Relaxed structures from a DFT study of AlBrI3 adsorbed on Al-terminated D023-ZrAl3(110)

They can include metastable forms and reference structures, such as a clean host or a free molecule. Learned potentials proposed many of the starting structures, and made any amorphous part.

A slab (Al67BrI3Zr18), relaxed in rev-vdW-DF2 with the first 48 atoms held:
89
Lattice="12.1265 0 0 -0.2084 12.1247 0 0 0 27.5" pbc="T T F"
Al 6.063 0 6
Al 0.993 1.01 6
Al 8.05 2.021 6
Al 2.979 3.031 6
Al 10.036 4.042 6
Al 4.966 5.052 6
Al -0.104 6.062 6
Al 6.952 7.073 6
Al 1.882 8.083 6
Al 8.938 9.094 6
Al 3.869 10.104 6
Al 10.925 11.114 6
Al 3.529 0.505 7.417
Zr 10.662 1.439 7.417
Zr 5.437 2.602 7.417
Al 0.444 3.537 7.417
Al 7.502 4.546 7.417
Zr 2.508 5.481 7.417
Zr 9.41 6.644 7.417
Al 4.416 7.579 7.417
Al 11.474 8.588 7.417
Zr 6.481 9.523 7.417
Zr 1.256 10.685 7.417
Al 8.389 11.62 7.417
Al 6.063 0 8.834
Al 0.993 1.01 8.834
Al 8.05 2.021 8.834
Al 2.979 3.031 8.834
Al 10.036 4.042 8.834
Al 4.966 5.052 8.834
Al -0.104 6.062 8.834
Al 6.952 7.073 8.834
Al 1.882 8.083 8.834
Al 8.938 9.094 8.834
Al 3.869 10.104 8.834
Al 10.925 11.114 8.834
Zr 3.451 0.581 10.25
Al 10.584 1.516 10.25
Al 5.515 2.525 10.25
Zr 0.522 3.46 10.25
Zr 7.423 4.623 10.25
Al 2.43 5.558 10.25
Al 9.488 6.567 10.25
Zr 4.495 7.502 10.25
Zr 11.396 8.665 10.25
Al 6.403 9.599 10.25
Al 1.334 10.608 10.25
Zr 8.467 11.543 10.25
Al 8.049 2.01 11.593
Al 10.035 4.038 11.589
Al 12.019 6.068 11.576
Al 1.899 8.09 11.594
Al 3.865 10.107 11.629
Al 5.845 12.12 11.561
Al 1.014 1 11.706
Al 2.968 3.018 11.713
Al 4.976 5.068 11.712
Al 6.929 7.077 11.717
Al 8.934 9.111 11.719
Al 10.941 11.098 11.703
Zr 5.453 2.599 13.038
Zr 2.486 5.489 13.021
Zr 10.678 1.434 13.052
Zr 9.393 6.635 13.054
Zr 6.481 9.533 13.113
Zr 1.255 10.68 13.144
Al 0.475 3.538 13.329
Al 7.467 4.541 13.345
Al 8.4 11.597 13.301
Al 3.479 0.572 13.371
Al 4.443 7.536 13.366
Al 11.482 8.593 13.362
Al 6.078 0.048 14.218
Al 12 6.028 14.238
Al 8.064 2.027 14.265
Al 10.031 4.034 14.259
Al 1.884 8.015 14.369
Al 3.91 10.145 14.352
Al 0.985 1.181 14.529
Al 2.973 3.058 14.518
Al 4.96 5.062 14.521
Al 9.081 9.034 14.543
Al 10.759 11.137 14.495
Al 6.973 6.92 14.556
I 6.912 9.148 16.328
I 0.827 11.269 16.475
Al 3.429 9.999 16.854
I 2.208 7.619 17.185
Br 4.098 10.864 18.879

A slab (Al67BrI3Zr18), relaxed in rev-vdW-DF2 with the first 48 atoms held:
89
Lattice="12.1265 0 0 -0.2084 12.1247 0 0 0 27.5" pbc="T T F"
Al 6.063 0 6
Al 0.993 1.01 6
Al 8.05 2.021 6
Al 2.979 3.031 6
Al 10.036 4.042 6
Al 4.966 5.052 6
Al -0.104 6.062 6
Al 6.952 7.073 6
Al 1.882 8.083 6
Al 8.938 9.094 6
Al 3.869 10.104 6
Al 10.925 11.114 6
Al 3.529 0.505 7.417
Zr 10.662 1.439 7.417
Zr 5.437 2.602 7.417
Al 0.444 3.537 7.417
Al 7.502 4.546 7.417
Zr 2.508 5.481 7.417
Zr 9.41 6.644 7.417
Al 4.416 7.579 7.417
Al 11.474 8.588 7.417
Zr 6.481 9.523 7.417
Zr 1.256 10.685 7.417
Al 8.389 11.62 7.417
Al 6.063 0 8.834
Al 0.993 1.01 8.834
Al 8.05 2.021 8.834
Al 2.979 3.031 8.834
Al 10.036 4.042 8.834
Al 4.966 5.052 8.834
Al -0.104 6.062 8.834
Al 6.952 7.073 8.834
Al 1.882 8.083 8.834
Al 8.938 9.094 8.834
Al 3.869 10.104 8.834
Al 10.925 11.114 8.834
Zr 3.451 0.581 10.25
Al 10.584 1.516 10.25
Al 5.515 2.525 10.25
Zr 0.522 3.46 10.25
Zr 7.423 4.623 10.25
Al 2.43 5.558 10.25
Al 9.488 6.567 10.25
Zr 4.495 7.502 10.25
Zr 11.396 8.665 10.25
Al 6.403 9.599 10.25
Al 1.334 10.608 10.25
Zr 8.467 11.543 10.25
Al 6.064 0 11.597
Al 8.05 2.023 11.569
Al 10.038 4.045 11.589
Al -0.1 6.063 11.588
Al 1.881 8.077 11.586
Al 3.87 10.1 11.581
Al 0.989 1.008 11.683
Al 2.97 3.025 11.694
Al 4.978 5.066 11.707
Al 6.949 7.073 11.701
Al 8.952 9.114 11.725
Al 10.904 11.096 11.723
Zr 10.643 1.45 13.043
Zr 5.443 2.599 13.015
Zr 9.43 6.64 13.042
Zr 1.263 10.663 13.038
Zr 2.515 5.481 13.062
Zr 6.467 9.542 13.051
Al 3.461 0.576 13.404
Al 0.53 3.457 13.431
Al 7.431 4.619 13.385
Al 11.414 8.647 13.424
Al 8.426 11.578 13.437
Al 4.5 7.494 13.474
Al 8.038 2.049 14.212
Al 10.04 4.048 14.238
Al -0.093 6.052 14.24
Al 1.89 8.075 14.239
Al 3.864 10.1 14.225
Al 6.039 0.034 14.32
Al 0.964 0.966 14.458
Al 6.984 7.092 14.49
Al 8.95 9.116 14.544
Al 10.905 11.101 14.543
Al 3.006 3.029 14.557
Al 5.001 5.008 14.596
I 6.07 0.278 17.328
I 2.442 2.5 17.339
I 5.932 4.643 17.381
Al 4.901 2.409 18.229
Br 4.903 2.353 20.497

A slab (Al67BrI3Zr18), relaxed in rev-vdW-DF2 with the first 48 atoms held:
89
Lattice="12.1265 0 0 -0.2084 12.1247 0 0 0 27.5" pbc="T T F"
Al 6.063 0 6
Al 0.993 1.01 6
Al 8.05 2.021 6
Al 2.979 3.031 6
Al 10.036 4.042 6
Al 4.966 5.052 6
Al -0.104 6.062 6
Al 6.952 7.073 6
Al 1.882 8.083 6
Al 8.938 9.094 6
Al 3.869 10.104 6
Al 10.925 11.114 6
Al 3.529 0.505 7.417
Zr 10.662 1.439 7.417
Zr 5.437 2.602 7.417
Al 0.444 3.537 7.417
Al 7.502 4.546 7.417
Zr 2.508 5.481 7.417
Zr 9.41 6.644 7.417
Al 4.416 7.579 7.417
Al 11.474 8.588 7.417
Zr 6.481 9.523 7.417
Zr 1.256 10.685 7.417
Al 8.389 11.62 7.417
Al 6.063 0 8.834
Al 0.993 1.01 8.834
Al 8.05 2.021 8.834
Al 2.979 3.031 8.834
Al 10.036 4.042 8.834
Al 4.966 5.052 8.834
Al -0.104 6.062 8.834
Al 6.952 7.073 8.834
Al 1.882 8.083 8.834
Al 8.938 9.094 8.834
Al 3.869 10.104 8.834
Al 10.925 11.114 8.834
Zr 3.451 0.581 10.25
Al 10.584 1.516 10.25
Al 5.515 2.525 10.25
Zr 0.522 3.46 10.25
Zr 7.423 4.623 10.25
Al 2.43 5.558 10.25
Al 9.488 6.567 10.25
Zr 4.495 7.502 10.25
Zr 11.396 8.665 10.25
Al 6.403 9.599 10.25
Al 1.334 10.608 10.25
Zr 8.467 11.543 10.25
Al 6.064 0 11.598
Al 8.05 2.023 11.568
Al 10.038 4.045 11.588
Al -0.1 6.063 11.588
Al 1.881 8.077 11.586
Al 3.87 10.1 11.58
Al 0.989 1.008 11.683
Al 2.97 3.025 11.694
Al 4.978 5.066 11.707
Al 6.949 7.073 11.702
Al 8.951 9.114 11.725
Al 10.904 11.096 11.723
Zr 10.643 1.45 13.043
Zr 5.444 2.599 13.015
Zr 9.429 6.64 13.042
Zr 1.263 10.663 13.038
Zr 2.514 5.481 13.062
Zr 6.466 9.542 13.052
Al 3.462 0.575 13.404
Al 0.53 3.457 13.432
Al 7.431 4.619 13.385
Al 11.413 8.648 13.424
Al 8.425 11.579 13.436
Al 4.499 7.494 13.475
Al 8.038 2.05 14.212
Al 10.04 4.048 14.238
Al -0.094 6.053 14.24
Al 1.888 8.075 14.239
Al 3.863 10.1 14.224
Al 6.039 0.034 14.324
Al 0.964 0.966 14.458
Al 6.981 7.09 14.492
Al 8.949 9.117 14.544
Al 10.904 11.101 14.544
Al 3.007 3.029 14.557
Al 5.002 5.009 14.594
I 6.053 0.257 17.318
I 2.441 2.501 17.338
I 5.947 4.62 17.389
Al 4.899 2.397 18.228
Br 4.891 2.314 20.496

A slab (Al67BrI3Zr18), relaxed in rev-vdW-DF2 with the first 48 atoms held:
89
Lattice="12.1265 0 0 -0.2084 12.1247 0 0 0 27.5" pbc="T T F"
Al 6.063 0 6
Al 0.993 1.01 6
Al 8.05 2.021 6
Al 2.979 3.031 6
Al 10.036 4.042 6
Al 4.966 5.052 6
Al -0.104 6.062 6
Al 6.952 7.073 6
Al 1.882 8.083 6
Al 8.938 9.094 6
Al 3.869 10.104 6
Al 10.925 11.114 6
Al 3.529 0.505 7.417
Zr 10.662 1.439 7.417
Zr 5.437 2.602 7.417
Al 0.444 3.537 7.417
Al 7.502 4.546 7.417
Zr 2.508 5.481 7.417
Zr 9.41 6.644 7.417
Al 4.416 7.579 7.417
Al 11.474 8.588 7.417
Zr 6.481 9.523 7.417
Zr 1.256 10.685 7.417
Al 8.389 11.62 7.417
Al 6.063 0 8.834
Al 0.993 1.01 8.834
Al 8.05 2.021 8.834
Al 2.979 3.031 8.834
Al 10.036 4.042 8.834
Al 4.966 5.052 8.834
Al -0.104 6.062 8.834
Al 6.952 7.073 8.834
Al 1.882 8.083 8.834
Al 8.938 9.094 8.834
Al 3.869 10.104 8.834
Al 10.925 11.114 8.834
Zr 3.451 0.581 10.25
Al 10.584 1.516 10.25
Al 5.515 2.525 10.25
Zr 0.522 3.46 10.25
Zr 7.423 4.623 10.25
Al 2.43 5.558 10.25
Al 9.488 6.567 10.25
Zr 4.495 7.502 10.25
Zr 11.396 8.665 10.25
Al 6.403 9.599 10.25
Al 1.334 10.608 10.25
Zr 8.467 11.543 10.25
Al 8.056 2.022 11.586
Al 10.035 4.037 11.587
Al 12.019 6.061 11.587
Al 1.88 8.083 11.568
Al 3.868 10.104 11.598
Al 5.858 12.123 11.58
Al 1.001 1.022 11.698
Al 2.981 3.034 11.687
Al 4.984 5.073 11.723
Al 6.932 7.059 11.724
Al 8.937 9.096 11.699
Al 10.911 11.103 11.706
Zr 5.46 2.596 13.038
Zr 2.497 5.5 13.043
Zr 9.414 6.623 13.041
Zr 1.258 10.68 13.014
Zr 10.665 1.432 13.065
Zr 6.46 9.537 13.051
Al 3.458 0.57 13.408
Al 0.527 3.451 13.447
Al 7.441 4.606 13.423
Al 4.459 7.543 13.438
Al 11.399 8.658 13.383
Al 8.476 11.538 13.473
Al 6.068 0.005 14.223
Al 8.06 2.013 14.239
Al 10.046 4.031 14.239
Al 12.017 6.059 14.237
Al 1.852 8.095 14.211
Al 3.831 10.129 14.321
Al 3.022 3.06 14.46
Al 4.979 5.073 14.542
Al 6.93 7.061 14.544
Al 8.919 9.061 14.487
Al 1.005 0.981 14.571
Al 10.969 11.079 14.594
Br 1.447 1.383 17.182
I 3.552 10.172 17.321
I 11.317 10.182 17.374
Al 1.387 11.334 18.162
I 1.462 11.513 20.646

A slab (Al67BrI3Zr18), relaxed in rev-vdW-DF2 with the first 48 atoms held:
89
Lattice="12.1265 0 0 -0.2084 12.1247 0 0 0 27.5" pbc="T T F"
Al 6.063 0 6
Al 0.993 1.01 6
Al 8.05 2.021 6
Al 2.979 3.031 6
Al 10.036 4.042 6
Al 4.966 5.052 6
Al -0.104 6.062 6
Al 6.952 7.073 6
Al 1.882 8.083 6
Al 8.938 9.094 6
Al 3.869 10.104 6
Al 10.925 11.114 6
Al 3.529 0.505 7.417
Zr 10.662 1.439 7.417
Zr 5.437 2.602 7.417
Al 0.444 3.537 7.417
Al 7.502 4.546 7.417
Zr 2.508 5.481 7.417
Zr 9.41 6.644 7.417
Al 4.416 7.579 7.417
Al 11.474 8.588 7.417
Zr 6.481 9.523 7.417
Zr 1.256 10.685 7.417
Al 8.389 11.62 7.417
Al 6.063 0 8.834
Al 0.993 1.01 8.834
Al 8.05 2.021 8.834
Al 2.979 3.031 8.834
Al 10.036 4.042 8.834
Al 4.966 5.052 8.834
Al -0.104 6.062 8.834
Al 6.952 7.073 8.834
Al 1.882 8.083 8.834
Al 8.938 9.094 8.834
Al 3.869 10.104 8.834
Al 10.925 11.114 8.834
Zr 3.451 0.581 10.25
Al 10.584 1.516 10.25
Al 5.515 2.525 10.25
Zr 0.522 3.46 10.25
Zr 7.423 4.623 10.25
Al 2.43 5.558 10.25
Al 9.488 6.567 10.25
Zr 4.495 7.502 10.25
Zr 11.396 8.665 10.25
Al 6.403 9.599 10.25
Al 1.334 10.608 10.25
Zr 8.467 11.543 10.25
Al 6.059 -0.001 11.598
Al 8.051 2.026 11.593
Al 10.043 4.043 11.563
Al -0.098 6.063 11.585
Al 1.882 8.08 11.586
Al 3.866 10.106 11.576
Al 1.004 1.023 11.717
Al 2.968 3.02 11.707
Al 4.979 5.062 11.707
Al 6.948 7.071 11.704
Al 8.95 9.115 11.723
Al 10.908 11.104 11.722
Zr 10.653 1.454 13.041
Zr 5.446 2.594 13.016
Zr 9.428 6.642 13.04
Zr 1.258 10.672 13.043
Zr 2.515 5.478 13.058
Zr 6.464 9.537 13.054
Al 3.475 0.556 13.376
Al 0.521 3.469 13.416
Al 7.441 4.603 13.411
Al 11.408 8.656 13.431
Al 4.504 7.48 13.488
Al 8.422 11.589 13.454
Al 10.062 4.057 14.197
Al -0.089 6.066 14.234
Al 1.886 8.078 14.236
Al 3.855 10.09 14.216
Al 6.023 0.026 14.322
Al 8.043 2.042 14.32
Al 1.002 1.013 14.53
Al 2.983 2.995 14.511
Al 6.985 7.083 14.503
Al 8.944 9.117 14.545
Al 10.905 11.118 14.543
Al 4.989 4.984 14.614
Br 8.494 2.319 16.984
I 5.128 0.359 17.234
I 5.277 4.711 17.49
Al 6.407 2.424 18.11
I 6.701 2.391 20.584
